Calculated properties

At the PET-OMat-S (machine-learned potential) level, Cu2InBSe4 (Ama2) shows a transverse speed of sound in a polycrystal of 2.123 km/s and an elastic Debye temperature of 256.1 K.
At the r2SCAN level, In2GaN3 (Immm) shows a hole mass (harmonic mean over directions) of 0.663 m_e.
At the PET-MAD-S 1.6 (machine-learned potential) level, Sc<sub>4</sub>SiGeS<sub>2</sub> (#65) shows a bulk modulus of 82 GPa.
According to rVV10, LiVBr4 (P2/m) (spins 120° spiral) has a largest spin moment on one atom of 1.889 μB.
At the HSE06 level, AlGa<sub>2</sub>In<sub>2</sub>Sb<sub>5</sub> (#119) shows a calculated band gap of 0.72 eV.
At the rMS-RPBEl level, Ti5Cr (Cmmm) shows a density of states within about 0.2 eV of the Fermi level of 1.163 states/eV per atom.
According to MACE-MPA-0 (machine-learned potential), Y<sub>2</sub>Cd<sub>3</sub>O<sub>6</sub> (#160) has a lowest optical phonon at the zone centre (negative if imaginary) of 34.59 cm⁻¹.
According to AM05, Zn<sub>3</sub>MgSr<sub>4</sub> (#65) (remark: doubtful: it includes the strain energy of another functional's geometry) has an energy relative to the P4/mmm order of -8.976 meV/atom.
According to HSE06, Zn<sub>4</sub>SeTe<sub>2</sub>S (#8) (+0.8% uniaxial strain along [001]) has a lattice constant a of 15.36 Å, a lattice constant b of 4.130 Å, a lattice constant c of 7.202 Å, a density of 5.169 g/cm³, a mean distance to the nearest neighbour of 2.475 Å and a shortest distance from Zn to its first shell of neighbours of 2.370 Å.
At the HSE06 level, SiC (#194) shows a calculated smallest direct gap of 1.819 eV. In the lab, SiC (3C, F-43m) shows a smallest direct gap of 6.0 eV (298 K).
At the PBEsol level, In<sub>4</sub>Au<sub>5</sub>AgSb<sub>4</sub> (#2) shows a volume of 23.5 Å³ per atom.
At the PET-OMat-S (machine-learned potential) level, IrCuAg<sub>2</sub>Co<sub>2</sub> (#12) shows a formation energy of 0.33 eV per atom.
At the PBEsol level, NiCo<sub>3</sub>Pd<sub>3</sub> (#42) (on the lattice of Fe3Co3Ni) shows a density of states within about 0.2 eV of the Fermi level of 1.139 states/eV per atom, a spin polarisation near the Fermi level of -56.52 % and a largest spin moment on one atom of 1.835 μB.
According to PET-OMat-S+D3(BJ) (machine-learned potential), Na<sub>2</sub>SiSe<sub>3</sub> (#36) (+1% biaxial strain in the (001) plane) has an energy relative to the unstrained cell of 1.048 meV/atom and a mean in-plane stress, positive in tension of 0.608 GPa.
According to LDA, SnGe<sub>3</sub>C<sub>6</sub> (#160) has a calculated band gap of 0.00 eV.
According to AM05, BaAs<sub>3</sub> (#12) has a density of states within about 0.2 eV of the Fermi level of 0.111 states/eV per atom.
According to r2SCAN, AlY<sub>3</sub>Mg<sub>2</sub> (#164) has a density of 3.650 g/cm³, a mean distance to the nearest neighbour of 3.207 Å, a lattice constant a of 5.273 Å, a lattice constant c of 6.468 Å and a mean distance from the Al site to its 8 nearest neighbours of 3.216 Å.
At the LDA level, Mo<sub>2</sub>W<sub>2</sub>SeTe<sub>7</sub> (#156) (+2% uniaxial strain along [1-100]) (remark: doubtful: the gap is so narrow that the bands may be inverted) shows a hole mass (harmonic mean over directions) of 1.339 m_e.
According to r2SCAN, AuAgPd<sub>2</sub>W<sub>2</sub> (#74) (at 4 GPa) has a lattice constant a of 3.902 Å, a lattice constant b of 3.904 Å, a lattice constant c of 24.68 Å, a density of 15.64 g/cm³, a mean distance to the nearest neighbour of 2.730 Å and a shortest distance from Au to its first shell of neighbours of 2.760 Å.
According to AM05, OsMoTa<sub>2</sub> (#225) (+3% biaxial strain in the (111) plane) has a density of states within about 0.2 eV of the Fermi level of 0.266 states/eV per atom and a mean Fermi velocity of 4.585 10⁵ m/s.
According to r2SCAN, CdZnRu<sub>4</sub>Y<sub>6</sub> (#123) (-2.25% uniaxial strain along [001]) has a lattice constant a of 3.454 Å, a lattice constant c of 42.21 Å, a density of 7.356 g/cm³, a mean distance to the nearest neighbour of 2.961 Å, a shortest distance from Ru to its first shell of neighbours of 2.902 Å and a longest distance from Ru to its first shell of neighbours of 2.990 Å.
According to PBEsol, CaB2Se4 (Cccm) has a static dielectric constant of 10.1.
According to r2SCAN, Pd<sub>3</sub>Se<sub>4</sub> (#12) has a volume of 19.7 Å³ per atom.
According to HSE06, BePb<sub>3</sub>SSe<sub>3</sub> (#8) has a formation energy of -0.56 eV per atom.